DFT results

According to transition-state theory on r²SCAN+rVV10, the reaction N-H* + SiHMe(OEt)2 → N-SiHMe(OEt)* + EtOH (first ligand exchange) on β-Si<sub>3</sub>N<sub>4</sub>(0001) surface with 6.0 NH<sub>2</sub>/nm² and 6.0 NH/nm² (computational cell spanning 1.50 nm^2) (remark: this method missed its lab check on barriers; a higher saddle may lie on the way) has a log10 of the first-order rate constant in s⁻¹ for barrier crossing from the adsorbed state at 100 °C of -4.8, a log10 of the first-order rate constant in s⁻¹ for barrier crossing from the adsorbed state at 200 °C of -1.3, a log10 of the first-order rate constant in s⁻¹ for barrier crossing from the adsorbed state at 300 °C of 1.0 and a log10 of the first-order rate constant in s⁻¹ for barrier crossing from the adsorbed state at 400 °C of 2.6.
At the rev-vdW-DF2 on r²SCAN+rVV10 geometries level, the reaction Ti-O + HBr → Ti-Br + H-O of one molecule with one Ti-O bond in amorphous TiO<sub>2</sub> network (single site chosen for a low-energy TS and product: bond length 2.08 Å, Ti under attack bound to 5 O, departing O bound to 2 Ti with a bond angle of 143°) (remark: the same calculation in r2SCAN+rVV10 missed its lab check on reaction energies; a learned potential made the glass; other bonds change too; the search is unsure in glasses with a metal; the molecule falls apart with no barrier; the attacked bond doesn't fully break) shows a reaction energy relative to the gas-phase molecule and the pristine glass (negative = exothermic) of -0.30 eV.
According to r²SCAN+rVV10 on r²SCAN geometries, an added Mo atom in a-La<sub>2</sub>Si<sub>2</sub>O<sub>7</sub> (total charge +2, E<sub>F</sub> halfway between the band edges, sample mean over cells with the metal at each cell's lowest-energy site) (remark: not checked against measurements; a learned potential made the glass) has a dissolution energy relative to bulk Mo of 1.34 eV and an insertion energy relative to an isolated Mo atom of -4.64 eV.
According to r²SCAN+rVV10, pyridine adsorbed on a free monolayer of MoSe2 (intact molecule, surface coverage 0.66 nm^-2) has a net Bader charge of the adsorbate of 0.01 e and a vacuum level shift ΔE<sub>vac</sub> due to adsorption of -0.13 eV.
According to HSE06, the point defect Cr<sub>Hf</sub> in HfZrO<sub>4</sub> (HZO) (Pc) (total magnetic moment 2 μB for q = 0 and 3 μB for q = -1) (remark: the host also self-traps holes; such energies were too low in their lab check) has an E<sub>em</sub>^vert (h⁺ capture, initial q = -1) of 0.51 eV and a vertical photoionization energy for hole emission from charge state 0 of 3.02 eV.
At the optB88-vdW//rev-vdW-DF2 level, Ru(Me-amd)2(CO)2 adsorbed on Al-terminated RuAl(100) precovered with 13.6 H per nm² (1.61 nm² cell, Me-amd: N,N'-dimethylacetamidinate) (remark: the same calculation in rev-vdW-DF2 missed its lab check on clean surfaces) shows an adsorption energy E<sub>ads</sub> (negative = bound) of -3.80 eV and a change in adsorption energy relative to the clean surface (positive = weaker binding) of -1.37 eV.
According to DD-PBE0 on HSE06 geometries, the point defect Cu<sub>La</sub> in hexagonal lanthana (charge -1, spin 1/2, about Cs symmetry, nucleus: Cu with 4 O at 1.93 to 2.12 Å and 2 La at 3.20 Å, part of the defect and with the most spin) (remark: transition-metal guests' couplings missed their lab check; the orbital term is left out, and may be large) has a ⁶³Cu anisotropic hyperfine constant b (A∥ = a + 2b) of -258 MHz.
At the RPBE//rev-vdW-DF2 level, the decomposition of surface-bound (CH<sub>3</sub>)<sub>3</sub>CNH<sub>2</sub> to surface-bound CH<sub>3</sub>C(CH<sub>2</sub>)(CH<sub>3</sub>)NH<sub>2</sub> and H on Ru(0001) with 4.9 coadsorbed C<sub>2</sub>H<sub>5</sub> per nm² (periodic surface cell of 1.02 square nanometres) (remark: the layer rearranges into a higher form than its reference, and a lower one may exist; the layer has a lower arrangement that the search missed; the search may have missed a lower arrangement of the layer; the reactant is unbound in this method, so this means little) shows an activation energy from the adsorbed reactant of 1.07 eV.